Relaxed structures from a DFT study of Cr on Al's site in InAl3As4 (P-43m)

They can include metastable forms and reference structures, such as a clean host or a free molecule. Learned potentials proposed many of the starting structures, and made any amorphous part.

A periodic cell (Al17As24CrIn6, charge +1, net moment 2 μB), relaxed in HSE06:
48
Lattice="-5.7807 -5.7807 5.7807 -5.7807 5.7807 5.7807 -5.7807 0 -11.5614" pbc="T T T"
As -7.31 1.525 -7.302
Al -8.656 -2.857 -5.793
In -11.556 -0.01 -5.774
In -5.745 0.012 -5.798
Al -8.69 2.923 -5.763
As -7.272 -1.488 -4.292
As -10.065 1.508 -4.282
As -10.047 -4.246 -4.249
As -13.088 -1.526 -4.246
Cr -11.568 -2.887 -2.881
Al -14.474 0.021 -2.855
Al -8.65 0.025 -2.929
Al -2.891 -0.008 -2.891
Al -11.565 2.896 -2.89
Al -5.78 2.888 -2.888
As -7.265 -4.274 -1.508
As -10.033 -1.527 -1.535
As -4.272 -1.514 -1.51
As -13.066 1.511 -1.498
As -7.285 1.501 -1.509
As -10.048 4.267 -1.51
Al -8.648 -2.921 0.01
In -11.57 -0.01 -0.012
In -5.783 -0.014 -0.011
In -0.034 0.015 0.014
Al -8.665 2.882 -0.001
As -10.052 -4.273 1.51
As -13.064 -1.498 1.508
As -7.289 -1.508 1.502
As -1.514 -1.511 1.507
As -10.048 1.486 1.49
As -4.3 1.506 1.508
As -7.289 4.269 1.508
Al -5.785 -2.894 2.886
Al -14.436 -0.001 2.92
Al -8.672 -0.011 2.889
Al -2.911 -0.006 2.86
Al -11.549 2.887 2.872
Al -5.798 2.888 2.907
As -7.294 -4.271 4.272
As -10.053 -1.51 4.275
As -4.283 -1.502 4.276
As -7.297 1.487 4.289
As -4.292 4.291 4.293
Al -8.696 -2.92 5.773
In -11.557 -0.015 5.786
Al -8.679 2.881 5.783
As -10.06 1.499 7.289

A periodic cell (Al17As24CrIn6, net moment 3 μB), relaxed in HSE06:
48
Lattice="-5.7807 -5.7807 5.7807 -5.7807 5.7807 5.7807 -5.7807 0 -11.5614" pbc="T T T"
As -7.298 -1.485 -10.036
As -10.074 -1.522 -7.252
As -7.393 1.538 -7.303
Al -8.617 -2.888 -5.796
In -5.774 0.059 -5.849
Al -8.73 2.897 -5.762
In -11.566 -5.719 -5.716
In -11.594 -0.059 -5.719
As -7.242 -1.476 -4.315
As -10.078 1.489 -4.264
As -9.957 -4.239 -4.249
Cr -11.568 -2.919 -2.889
Al -8.626 0.015 -2.918
Al -2.892 0 -2.89
Al -11.563 2.895 -2.892
As -9.965 -1.547 -1.564
As -7.246 -4.278 -1.516
As -4.27 -1.512 -1.506
As -13.045 1.492 -1.516
As -7.274 1.523 -1.52
As -10.044 4.291 -1.527
In -11.529 -0.062 -0.066
Al -8.623 -2.899 -0.005
In -5.795 -0.009 -0.012
Al -8.675 2.894 -0.012
As -10.036 -4.272 1.483
As -13.049 -1.521 1.474
As -7.281 -1.505 1.519
As -10.058 1.48 1.47
As -4.32 1.501 1.515
As -7.291 4.272 1.507
Al -11.546 -2.894 2.865
Al -5.797 -2.894 2.916
Al -14.395 -0.009 2.88
Al -8.674 0.004 2.888
Al -2.95 -0.009 2.9
Al -11.54 2.893 2.861
Al -5.808 2.89 2.92
As -7.309 -4.271 4.298
As -10.06 -1.507 4.262
As -7.292 1.479 4.312
As -4.325 4.303 4.312
Al -8.721 -2.9 5.789
In -11.548 -0.009 5.787
Al -8.67 2.894 5.798
As -7.382 -1.539 7.342
As -10.073 1.52 7.301
Al -8.719 0.017 8.7

A periodic cell (Al17As24CrIn6, charge -1, net moment 4 μB), relaxed in HSE06:
48
Lattice="-5.7807 -5.7807 5.7807 -5.7807 5.7807 5.7807 -5.7807 0 -11.5614" pbc="T T T"
As -7.284 -1.469 -10.038
Al -8.682 0.034 -8.634
As -10.04 -1.513 -7.269
As -7.368 1.552 -7.235
In -11.529 -5.739 -5.754
Al -8.604 -2.918 -5.82
In -5.813 0.041 -5.812
Al -8.739 2.862 -5.738
As -9.979 -4.227 -4.324
As -7.263 -1.506 -4.285
As -10.092 1.461 -4.237
Cr -11.566 -2.884 -2.89
Al -8.668 -0.037 -2.863
Al -2.892 -0.003 -2.889
Al -11.564 2.891 -2.89
Al -5.798 2.889 -2.928
As -7.275 -4.272 -1.494
As -9.966 -1.56 -1.451
As -4.272 -1.508 -1.494
As -13.034 1.461 -1.542
As -7.288 1.516 -1.519
As -10.059 4.31 -1.525
In -11.524 -0.056 -0.03
In -5.794 0.002 -0.003
Al -8.687 2.903 -0.021
Al -8.619 -2.882 0.054
As -10.05 -4.286 1.501
As -13.085 -1.509 1.489
As -10.065 1.509 1.49
As -4.29 1.507 1.497
As -7.293 4.275 1.495
As -7.254 -1.495 1.554
Al -5.769 -2.892 2.928
Al -14.443 0.036 2.853
Al -8.673 0.024 2.89
Al -11.557 2.891 2.891
Al -5.79 2.891 2.89
As -10.09 -1.497 4.226
As -7.297 -4.284 4.282
As -7.282 1.509 4.291
As -4.299 4.272 4.285
Al -8.728 -2.882 5.731
In -5.816 -0.055 5.807
In -11.549 0.001 5.78
Al -8.658 2.903 5.804
As -7.378 -1.556 7.23
As -10.059 1.515 7.3
Al -8.678 -0.036 8.642

A periodic cell (Al17As24CrIn6, charge -2, net moment 5 μB), relaxed in HSE06:
48
Lattice="-5.7807 -5.7807 5.7807 -5.7807 5.7807 5.7807 -5.7807 0 -11.5614" pbc="T T T"
As -7.287 -1.487 -10.044
Al -8.694 -0.018 -8.61
As -7.347 1.473 -7.274
As -10.073 -1.543 -7.244
Al -8.658 -2.955 -5.762
In -5.837 0.004 -5.805
Al -8.687 2.826 -5.796
As -10.001 -4.304 -4.282
As -7.292 -1.519 -4.256
As -10.074 1.488 -4.256
Cr -11.57 -2.885 -2.891
Al -5.796 -2.888 -2.876
Al -2.893 0.011 -2.89
Al -11.563 2.879 -2.889
Al -8.663 0.004 -2.849
As -7.298 -4.284 -1.504
As -9.982 -1.49 -1.489
As -4.277 -1.5 -1.498
As -13.053 1.488 -1.524
As -7.259 1.545 -1.509
As -10.056 4.293 -1.518
Al -8.66 -2.846 0.002
In -17.286 0.006 0.023
In -11.518 -0.032 -0.039
In -5.79 0.009 0.008
Al -8.685 2.905 -0.01
As -10.046 -4.29 1.475
As -13.05 -1.54 1.462
As -7.276 -1.494 1.544
As -10.071 1.528 1.51
As -4.268 1.496 1.505
As -7.287 4.284 1.497
Al -11.546 -2.888 2.846
Al -14.432 -0.017 2.827
Al -5.802 -2.888 2.934
Al -8.673 0.036 2.892
Al -5.771 2.895 2.876
As -10.069 -1.498 4.238
As -7.3 -4.29 4.306
As -7.275 1.531 4.271
As -4.272 4.261 4.258
Al -8.684 -2.847 5.782
In -11.553 0.009 5.77
In -5.821 -0.029 5.813
Al -8.662 2.905 5.794
As -7.36 -1.484 7.264
As -10.087 1.543 7.293
Al -8.682 0.004 8.63

A periodic cell (Al17As24CrIn6, charge +3), relaxed in HSE06:
48
Lattice="-5.7807 -5.7807 5.7807 -5.7807 5.7807 5.7807 -5.7807 0 -11.5614" pbc="T T T"
As -10.057 -1.494 -7.283
As -7.306 1.535 -7.295
Al -8.643 -2.854 -5.801
In -11.539 -0.004 -5.79
In -5.717 0.009 -5.802
Al -8.702 2.905 -5.761
As -7.259 -1.487 -4.27
As -10.076 1.497 -4.272
As -13.055 4.278 -4.267
As -10.033 -4.218 -4.226
Cr -11.575 -2.882 -2.891
Al -8.653 0.014 -2.922
Al -2.866 -0.014 -2.884
Al -11.569 2.887 -2.89
Al -5.798 2.878 -2.9
As -7.276 -4.271 -1.514
As -10.045 -1.515 -1.532
As -4.24 -1.502 -1.492
As -13.076 1.513 -1.507
As -7.293 1.5 -1.504
As -10.055 4.256 -1.508
Al -8.648 -2.894 -0.017
In -11.599 -0.017 -0.021
In -5.788 -0.013 -0.032
In -0.025 0.009 0.019
Al -8.684 2.867 -0.004
As -10.034 -4.26 1.528
As -13.071 -1.506 1.5
As -7.286 -1.495 1.517
As -10.062 1.48 1.484
As -4.266 1.517 1.529
As -7.31 4.261 1.495
Al -5.769 -2.884 2.884
Al -14.439 -0.032 2.917
Al -8.697 -0.02 2.879
Al -2.882 -0.026 2.877
Al -11.517 2.887 2.889
Al -5.804 2.881 2.901
As -7.27 -4.254 4.27
As -10.084 -1.514 4.262
As -7.333 1.481 4.289
As -4.302 4.288 4.296
Al -8.694 -2.904 5.728
In -11.546 -0.03 5.799
Al -8.661 2.893 5.812
As -7.338 -1.531 7.316
As -10.071 1.512 7.277
Al -8.711 0.022 8.7

A periodic cell (Al17As24CrIn6, charge -3, net moment 4 μB), relaxed in HSE06:
48
Lattice="-5.7807 -5.7807 5.7807 -5.7807 5.7807 5.7807 -5.7807 0 -11.5614" pbc="T T T"
As -7.298 -1.48 -10.035
Al -8.696 -0.012 -8.596
As -7.367 1.486 -7.251
As -10.086 -1.528 -7.238
Al -8.658 -2.918 -5.758
In -5.841 0.006 -5.802
Al -8.706 2.864 -5.785
In -11.608 -0.028 -5.725
As -9.993 -4.289 -4.283
As -10.079 1.504 -4.251
As -7.29 -1.501 -4.241
Cr -11.579 -2.896 -2.881
Al -5.788 -2.883 -2.858
Al -2.901 0.041 -2.884
Al -11.572 2.899 -2.884
Al -8.684 0.004 -2.844
As -7.306 -4.27 -1.501
As -9.989 -1.493 -1.476
As -4.286 -1.478 -1.483
As -13.057 1.506 -1.511
As -7.272 1.547 -1.51
As -10.064 4.295 -1.508
Al -8.659 -2.846 0.021
In -17.295 0.014 0.042
In -11.53 -0.035 -0.039
In -5.799 0.044 0.021
Al -8.679 2.908 0.004
As -10.064 -4.275 1.487
As -13.058 -1.528 1.477
As -7.285 -1.479 1.549
As -10.086 1.534 1.504
As -4.274 1.51 1.523
As -7.286 4.306 1.5
Al -14.447 -0.016 2.838
Al -11.548 -2.879 2.87
Al -5.815 -2.884 2.933
Al -8.681 0.071 2.898
Al -5.795 2.891 2.88
As -10.069 -1.482 4.248
As -7.299 -4.28 4.313
As -7.28 1.533 4.297
As -4.294 4.279 4.26
Al -8.699 -2.853 5.781
In -11.555 0.044 5.771
Al -8.682 2.9 5.802
As -7.374 -1.486 7.271
As -10.092 1.544 7.315
Al -8.674 0.009 8.647

A periodic cell (Al17As24CrIn6, charge +2, net moment 1 μB), relaxed in HSE06:
48
Lattice="-5.7807 -5.7807 5.7807 -5.7807 5.7807 5.7807 -5.7807 0 -11.5614" pbc="T T T"
As -7.304 1.541 -7.318
Al -8.653 -2.861 -5.802
In -11.549 -0.019 -5.765
In -5.73 -0.008 -5.794
Al -8.687 2.922 -5.764
As -7.268 -1.486 -4.295
As -10.055 1.509 -4.286
As -10.048 -4.229 -4.242
As -13.081 -1.527 -4.244
Cr -11.567 -2.891 -2.887
Al -14.471 0.015 -2.863
Al -8.648 0.016 -2.927
Al -2.886 -0.023 -2.896
Al -11.559 2.884 -2.895
Al -5.78 2.884 -2.883
As -7.273 -4.269 -1.521
As -10.037 -1.529 -1.546
As -4.258 -1.52 -1.506
As -13.067 1.513 -1.503
As -7.28 1.498 -1.506
As -10.048 4.257 -1.516
Al -8.648 -2.912 -0.004
In -11.571 -0.019 -0.027
In -5.782 -0.024 -0.013
In -0.039 -0.005 0.002
Al -8.669 2.872 -0.007
As -10.047 -4.259 1.507
As -13.055 -1.497 1.504
As -7.285 -1.513 1.495
As -10.045 1.475 1.485
As -4.279 1.511 1.517
As -7.292 4.265 1.495
Al -5.778 -2.896 2.874
Al -14.437 -0.024 2.915
Al -8.67 -0.031 2.887
Al -2.903 -0.033 2.856
Al -11.537 2.878 2.87
Al -5.811 2.875 2.9
As -7.293 -4.258 4.263
As -10.051 -1.517 4.275
As -4.284 -1.502 4.274
As -7.301 1.476 4.289
As -4.292 4.289 4.282
Al -8.687 -2.911 5.777
In -11.556 -0.019 5.776
Al -8.671 2.87 5.789
As -10.06 1.494 7.284
As -7.285 4.259 7.286

A periodic cell (Al17As24CrIn6, charge +3, net moment 2 μB), relaxed in HSE06:
48
Lattice="-5.7807 -5.7807 5.7807 -5.7807 5.7807 5.7807 -5.7807 0 -11.5614" pbc="T T T"
As -7.314 1.539 -7.318
Al -8.66 -2.869 -5.791
In -11.554 -0.02 -5.77
In -5.739 -0.001 -5.786
Al -8.689 2.912 -5.765
As -13.08 -1.518 -4.25
As -7.268 -1.482 -4.29
As -10.061 1.52 -4.279
As -13.058 4.276 -4.279
As -10.043 -4.231 -4.232
Cr -11.569 -2.885 -2.881
Al -14.471 -0.004 -2.862
Al -8.654 0.002 -2.923
Al -2.887 -0.024 -2.892
Al -11.564 2.893 -2.89
Al -5.783 2.884 -2.88
As -7.276 -4.255 -1.509
As -10.04 -1.518 -1.532
As -4.261 -1.505 -1.497
As -13.073 1.522 -1.503
As -7.291 1.51 -1.503
As -10.061 4.272 -1.505
Al -8.657 -2.903 0.005
In -11.573 -0.02 -0.017
In -5.789 -0.022 -0.012
In -0.032 0.004 0.003
Al -8.679 2.882 -0.005
As -10.051 -4.254 1.512
As -13.06 -1.49 1.503
As -7.282 -1.501 1.496
As -10.048 1.49 1.492
As -4.28 1.521 1.517
As -7.293 4.279 1.492
Al -5.786 -2.895 2.878
Al -14.437 -0.033 2.925
Al -8.674 -0.038 2.891
Al -2.909 -0.044 2.856
Al -11.537 2.881 2.884
Al -5.816 2.877 2.894
As -7.297 -4.252 4.268
As -10.06 -1.509 4.281
As -4.287 -1.497 4.281
As -7.304 1.491 4.287
As -4.298 4.292 4.286
Al -8.686 -2.903 5.78
In -11.554 -0.022 5.781
Al -8.665 2.882 5.793
As -10.053 1.511 7.289

A periodic cell (Al17As24CrIn6, charge -3, net moment 4 μB), relaxed in HSE06:
48
Lattice="-5.7807 -5.7807 5.7807 -5.7807 5.7807 5.7807 -5.7807 0 -11.5614" pbc="T T T"
As -7.286 -1.482 -10.042
Al -8.709 -0.012 -8.621
As -7.354 1.472 -7.277
As -10.068 -1.543 -7.242
In -11.512 -5.757 -5.755
Al -8.65 -2.968 -5.762
In -5.824 0.022 -5.811
Al -8.696 2.812 -5.795
As -10.001 -4.3 -4.274
As -7.278 -1.511 -4.272
As -10.078 1.482 -4.251
Cr -11.574 -2.88 -2.885
Al -5.794 -2.884 -2.885
Al -2.893 -0.007 -2.889
Al -11.566 2.87 -2.89
Al -8.644 0.011 -2.849
As -7.277 -4.29 -1.493
As -9.972 -1.487 -1.493
As -4.276 -1.504 -1.502
As -13.052 1.482 -1.524
As -7.253 1.544 -1.501
As -10.056 4.295 -1.523
Al -8.653 -2.84 0.001
In -11.508 -0.032 -0.04
In -5.796 -0.021 0.002
Al -8.687 2.918 -0.016
As -10.041 -4.285 1.482
As -13.056 -1.536 1.454
As -10.062 1.525 1.506
As -4.286 1.493 1.495
As -7.292 4.28 1.505
As -7.272 -1.496 1.551
Al -11.555 -2.879 2.841
Al -14.417 -0.009 2.838
Al -5.794 -2.883 2.94
Al -8.674 0.017 2.892
Al -5.773 2.898 2.886
As -10.075 -1.5 4.233
As -7.306 -4.286 4.302
As -7.285 1.528 4.275
As -4.28 4.268 4.268
Al -8.69 -2.841 5.782
In -11.548 -0.023 5.779
In -5.828 -0.028 5.808
Al -8.658 2.918 5.799
As -7.365 -1.48 7.264
As -10.091 1.544 7.283
Al -8.696 0.011 8.627

A periodic cell (Al17As24CrIn6, charge +1, net moment 2 μB), relaxed in DD-RSH-CAM:
48
Lattice="-5.7807 -5.7807 5.7807 -5.7807 5.7807 5.7807 -5.7807 0 -11.5614" pbc="T T T"
In -5.798 0.019 -11.541
As -7.347 1.486 -7.279
Al -8.661 -2.891 -5.787
In -11.548 -0.01 -5.781
In -5.739 0.006 -5.802
Al -8.699 2.911 -5.768
As -7.275 -1.497 -4.303
As -10.067 1.506 -4.275
As -10.05 -4.243 -4.241
Al -8.627 0.034 -2.936
Al -2.889 -0.014 -2.891
Al -11.565 2.897 -2.89
Cr -11.571 -2.847 -2.849
As -7.264 -4.29 -1.51
As -9.963 -1.465 -1.468
As -4.273 -1.518 -1.512
As -13.065 1.51 -1.51
As -7.278 1.513 -1.508
As -10.042 4.273 -1.524
Al -8.623 -2.932 0.023
In -11.58 -0.003 -0.004
In -5.786 -0.019 -0.016
Al -8.67 2.889 -0.004
As -10.047 -4.278 1.507
As -13.065 -1.514 1.5
As -7.283 -1.503 1.513
As -1.511 -1.503 1.511
As -10.052 1.497 1.496
As -4.304 1.494 1.5
As -7.286 4.264 1.508
Al -11.555 -2.892 2.883
Al -5.791 -2.899 2.894
Al -14.437 -0.001 2.89
Al -8.674 -0.005 2.889
Al -2.927 -0.02 2.865
Al -11.558 2.889 2.879
Al -5.789 2.887 2.903
As -7.295 -4.281 4.277
As -10.057 -1.507 4.266
As -4.283 -1.525 4.283
As -7.295 1.493 4.286
As -4.292 4.29 4.29
Al -8.711 -2.927 5.759
In -11.554 -0.017 5.788
Al -8.674 2.888 5.785
As -7.353 -1.495 7.267
As -10.063 1.51 7.288
Al -8.702 0.023 8.699

A periodic cell (Al17As24CrIn6, net moment 3 μB), relaxed in DD-RSH-CAM:
48
Lattice="-5.7807 -5.7807 5.7807 -5.7807 5.7807 5.7807 -5.7807 0 -11.5614" pbc="T T T"
As -7.299 -1.485 -10.037
As -10.075 -1.525 -7.252
As -7.413 1.529 -7.288
Al -8.608 -2.887 -5.803
In -5.774 0.058 -5.848
Al -8.739 2.898 -5.754
In -11.565 -5.719 -5.717
In -11.596 -0.057 -5.722
As -9.937 -4.249 -4.263
As -7.241 -1.476 -4.314
As -10.082 1.487 -4.259
Cr -11.569 -2.929 -2.89
Al -8.622 0.019 -2.916
Al -2.892 -0.001 -2.89
Al -11.563 2.898 -2.892
As -9.956 -1.537 -1.557
As -7.247 -4.277 -1.514
As -4.269 -1.513 -1.508
As -13.041 1.49 -1.519
As -7.271 1.526 -1.518
As -10.042 4.29 -1.527
In -11.526 -0.059 -0.063
Al -8.62 -2.897 -0.002
In -5.794 -0.009 -0.013
Al -8.675 2.895 -0.011
As -10.033 -4.272 1.482
As -13.047 -1.524 1.473
As -7.28 -1.504 1.522
As -10.057 1.483 1.472
As -4.32 1.502 1.514
As -7.292 4.271 1.508
Al -11.544 -2.895 2.864
Al -5.799 -2.894 2.917
Al -14.389 -0.015 2.881
Al -8.674 0.005 2.888
Al -2.956 -0.013 2.899
Al -11.541 2.893 2.862
Al -5.808 2.889 2.918
As -7.311 -4.272 4.298
As -10.061 -1.506 4.259
As -7.293 1.481 4.31
As -4.326 4.302 4.311
Al -8.725 -2.899 5.785
In -11.548 -0.009 5.787
Al -8.67 2.895 5.796
As -7.394 -1.528 7.335
As -10.075 1.524 7.299
Al -8.725 0.022 8.701

A periodic cell (Al17As24CrIn6, charge -1, net moment 4 μB), relaxed in DD-RSH-CAM:
48
Lattice="-5.7807 -5.7807 5.7807 -5.7807 5.7807 5.7807 -5.7807 0 -11.5614" pbc="T T T"
As -7.286 -1.469 -10.038
Al -8.691 0.025 -8.633
As -10.043 -1.519 -7.267
As -7.385 1.53 -7.221
In -11.528 -5.747 -5.76
Al -8.598 -2.92 -5.825
In -5.813 0.033 -5.806
Al -8.746 2.86 -5.734
As -9.962 -4.249 -4.339
As -7.265 -1.508 -4.281
As -10.094 1.46 -4.233
Cr -11.566 -2.883 -2.89
Al -5.777 -2.89 -2.886
Al -8.659 -0.028 -2.859
Al -2.892 -0.005 -2.889
Al -11.565 2.893 -2.89
As -7.276 -4.274 -1.492
As -4.27 -1.509 -1.496
As -13.032 1.46 -1.546
As -7.282 1.522 -1.516
As -10.057 4.308 -1.525
As -9.948 -1.538 -1.435
In -11.522 -0.047 -0.023
In -5.794 0 -0.004
Al -8.687 2.904 -0.02
Al -8.612 -2.88 0.059
As -10.047 -4.287 1.501
As -13.081 -1.514 1.485
As -10.063 1.514 1.495
As -4.29 1.505 1.495
As -7.294 4.274 1.496
As -7.252 -1.492 1.559
Al -11.576 -2.893 2.85
Al -5.772 -2.893 2.93
Al -14.435 0.027 2.853
Al -8.673 0.026 2.89
Al -5.789 2.891 2.887
As -10.092 -1.495 4.221
As -7.3 -4.285 4.283
As -7.283 1.515 4.287
As -4.297 4.269 4.281
Al -8.735 -2.88 5.725
In -11.55 -0.001 5.781
In -5.818 -0.046 5.799
Al -8.658 2.904 5.803
As -7.396 -1.534 7.214
As -10.065 1.521 7.296
Al -8.687 -0.028 8.64

A periodic cell (Al17As24CrIn6, charge -2, net moment 5 μB), relaxed in DD-RSH-CAM:
48
Lattice="-5.7807 -5.7807 5.7807 -5.7807 5.7807 5.7807 -5.7807 0 -11.5614" pbc="T T T"
As -7.288 -1.486 -10.044
Al -8.701 -0.023 -8.608
As -7.36 1.464 -7.267
As -10.075 -1.548 -7.241
Al -8.651 -2.957 -5.766
In -5.838 0.002 -5.804
Al -8.694 2.823 -5.792
As -9.987 -4.313 -4.289
As -7.292 -1.519 -4.255
As -10.076 1.486 -4.251
Cr -11.569 -2.885 -2.891
Al -5.797 -2.888 -2.874
Al -2.893 0.01 -2.89
Al -11.564 2.882 -2.889
Al -8.656 0.009 -2.846
As -7.299 -4.285 -1.502
As -9.969 -1.481 -1.48
As -4.276 -1.501 -1.499
As -13.051 1.486 -1.528
As -7.255 1.549 -1.507
As -10.054 4.294 -1.518
Al -8.654 -2.843 0.006
In -17.285 0.005 0.022
In -11.516 -0.028 -0.037
In -5.79 0.008 0.007
Al -8.685 2.906 -0.009
As -10.043 -4.291 1.473
As -13.048 -1.545 1.458
As -7.274 -1.492 1.549
As -10.072 1.53 1.513
As -4.267 1.495 1.504
As -7.287 4.284 1.498
Al -11.544 -2.89 2.843
Al -14.425 -0.022 2.826
Al -5.804 -2.889 2.938
Al -8.673 0.037 2.892
Al -5.77 2.894 2.874
As -10.071 -1.497 4.233
As -7.303 -4.291 4.308
As -7.275 1.534 4.269
As -4.272 4.26 4.257
Al -8.691 -2.845 5.777
In -11.552 0.008 5.77
In -5.823 -0.026 5.81
Al -8.661 2.905 5.794
As -7.374 -1.474 7.255
As -10.091 1.547 7.291
Al -8.689 0.008 8.627

A periodic cell (Al17As24CrIn6, charge +3), relaxed in DD-RSH-CAM:
48
Lattice="-5.7807 -5.7807 5.7807 -5.7807 5.7807 5.7807 -5.7807 0 -11.5614" pbc="T T T"
As -7.363 1.608 -7.404
As -10.072 -1.53 -7.251
In -5.719 0.086 -5.88
Al -8.604 -2.85 -5.787
Al -8.742 2.934 -5.768
In -11.61 -5.695 -5.686
In -11.568 -0.066 -5.719
As -7.225 -1.439 -4.347
As -10.06 1.498 -4.269
As -13.161 -1.585 -4.178
As -9.997 -4.157 -4.133
Cr -11.576 -2.854 -2.876
Al -8.609 0.015 -2.943
Al -2.889 -0.004 -2.891
Al -11.567 2.88 -2.89
Al -5.784 2.885 -2.904
As -9.962 -1.595 -1.609
As -7.239 -4.243 -1.538
As -4.264 -1.508 -1.519
As -13.073 1.498 -1.51
As -7.283 1.529 -1.498
As -10.042 4.262 -1.517
In -11.546 -0.067 -0.071
Al -8.612 -2.926 0.029
In -5.789 -0.047 -0.014
Al -8.673 2.876 0.021
As -10.047 -4.258 1.501
As -13.052 -1.52 1.47
As -7.281 -1.499 1.519
As -1.519 -1.511 1.516
As -10.052 1.449 1.458
As -4.326 1.532 1.534
As -7.296 4.273 1.518
Al -11.518 2.896 2.818
Al -5.787 -2.894 2.902
Al -14.388 -0.059 2.922
Al -2.961 -0.059 2.853
Al -8.672 -0.009 2.888
Al -5.828 2.891 2.956
As -7.295 -4.26 4.285
As -10.06 -1.504 4.256
As -7.293 1.447 4.324
As -4.345 4.331 4.343
Al -8.729 -2.928 5.755
In -11.551 -0.051 5.787
Al -8.671 2.875 5.761
As -10.066 1.53 7.282
Al -8.737 0.009 8.726

A periodic cell (Al17As24CrIn6, charge -3), relaxed in DD-RSH-CAM:
48
Lattice="-5.7807 -5.7807 5.7807 -5.7807 5.7807 5.7807 -5.7807 0 -11.5614" pbc="T T T"
Al -8.696 -0.003 -8.613
As -7.368 1.529 -7.254
As -10.074 -1.511 -7.246
Al -8.639 -2.875 -5.779
In -5.825 0.016 -5.813
Al -8.724 2.914 -5.761
In -11.533 -5.768 -5.724
In -11.61 -0.056 -5.718
As -10.001 -4.245 -4.283
As -7.284 -1.488 -4.252
As -10.086 1.495 -4.254
Cr -11.576 -2.91 -2.868
Al -5.779 -2.891 -2.862
Al -8.698 -0.01 -2.865
Al -2.895 0.054 -2.883
Al -11.568 2.92 -2.883
As -7.305 -4.266 -1.506
As -10.008 -1.53 -1.493
As -4.273 -1.487 -1.494
As -13.05 1.499 -1.515
As -7.294 1.536 -1.521
As -10.052 4.298 -1.504
Al -8.642 -2.869 0.028
In -11.53 -0.043 -0.038
In -5.792 0.057 -0.002
Al -8.678 2.886 0.009
As -10.06 -4.269 1.488
As -13.066 -1.509 1.492
As -7.276 -1.483 1.532
As -1.533 -1.481 1.529
As -10.082 1.522 1.511
As -4.283 1.516 1.521
As -7.297 4.299 1.499
Al -14.455 -0.003 2.847
Al -11.55 -2.893 2.882
Al -5.809 -2.888 2.919
Al -8.672 0.065 2.897
Al -5.811 2.887 2.879
As -7.297 -4.268 4.314
As -10.071 -1.485 4.255
As -7.279 1.522 4.3
As -4.307 4.29 4.269
Al -8.715 -2.867 5.773
In -11.555 0.056 5.783
Al -8.686 2.888 5.795
As -7.354 -1.534 7.305
As -10.073 1.532 7.325
Al -8.669 -0.011 8.667

A periodic cell (Al17As24CrIn6, charge -3, net moment 4 μB), relaxed in DD-RSH-CAM:
48
Lattice="-5.7807 -5.7807 5.7807 -5.7807 5.7807 5.7807 -5.7807 0 -11.5614" pbc="T T T"
As -7.303 -1.481 -10.033
Al -8.703 -0.021 -8.592
As -10.088 -1.539 -7.234
As -7.386 1.483 -7.249
Al -8.65 -2.923 -5.759
In -5.846 0.009 -5.805
Al -8.711 2.861 -5.78
In -11.61 -0.03 -5.727
As -9.982 -4.291 -4.288
As -7.288 -1.504 -4.239
As -10.084 1.505 -4.246
Cr -11.576 -2.883 -2.875
Al -5.79 -2.888 -2.856
Al -2.899 0.042 -2.882
Al -11.569 2.906 -2.882
Al -8.675 0.013 -2.844
As -7.312 -4.275 -1.503
As -9.965 -1.479 -1.464
As -4.284 -1.482 -1.489
As -13.055 1.508 -1.52
As -7.267 1.551 -1.509
As -10.056 4.297 -1.507
Al -8.651 -2.848 0.025
In -17.292 0.009 0.043
In -11.528 -0.028 -0.04
In -5.797 0.04 0.02
Al -8.679 2.903 0.005
As -10.061 -4.28 1.481
As -13.052 -1.535 1.475
As -10.084 1.536 1.51
As -4.271 1.509 1.523
As -7.292 4.304 1.503
As -7.283 -1.477 1.554
Al -14.444 -0.019 2.829
Al -11.544 -2.886 2.865
Al -5.819 -2.884 2.937
Al -8.678 0.072 2.901
Al -5.795 2.893 2.875
As -10.073 -1.479 4.241
As -7.3 -4.281 4.319
As -7.28 1.539 4.295
As -4.295 4.273 4.257
Al -8.707 -2.847 5.775
In -11.557 0.041 5.773
Al -8.684 2.904 5.801
As -7.394 -1.477 7.264
As -10.096 1.548 7.315
Al -8.685 0.01 8.646

A periodic cell (Al17As24CrIn6, charge +2, net moment 3 μB), relaxed in DD-RSH-CAM:
48
Lattice="-5.7807 -5.7807 5.7807 -5.7807 5.7807 5.7807 -5.7807 0 -11.5614" pbc="T T T"
As -7.34 1.495 -7.29
Al -8.651 -2.894 -5.794
In -11.534 -0.013 -5.781
In -5.728 -0.013 -5.799
Al -8.699 2.9 -5.771
As -10.034 -4.245 -4.251
As -7.271 -1.493 -4.299
As -10.064 1.509 -4.273
As -13.066 4.267 -4.274
Cr -11.568 -2.863 -2.864
Al -8.628 0.026 -2.931
Al -2.883 -0.025 -2.896
Al -11.563 2.889 -2.891
Al -5.772 2.883 -2.898
As -7.278 -4.279 -1.52
As -9.981 -1.468 -1.482
As -4.254 -1.524 -1.511
As -13.066 1.507 -1.518
As -7.272 1.512 -1.508
As -10.042 4.265 -1.528
Al -8.632 -2.918 0.012
In -11.589 -0.006 -0.008
In -5.785 -0.026 -0.018
In -0.028 0 0.007
Al -8.672 2.881 -0.014
As -10.044 -4.271 1.503
As -13.06 -1.518 1.495
As -7.276 -1.507 1.503
As -10.041 1.49 1.494
As -4.276 1.502 1.513
As -7.292 4.261 1.495
Al -5.788 -2.902 2.885
Al -2.919 -0.051 2.867
Al -14.432 -0.027 2.889
Al -8.672 -0.03 2.889
Al -11.547 2.879 2.88
Al -5.802 2.88 2.893
As -7.298 -4.268 4.269
As -10.06 -1.515 4.269
As -4.285 -1.528 4.282
As -7.301 1.487 4.278
Al -8.697 -2.91 5.767
In -11.553 -0.021 5.778
Al -8.666 2.876 5.79
As -7.334 -1.49 7.271
As -10.066 1.509 7.281
Al -8.701 0.017 8.683
As -10.067 -1.49 10.06
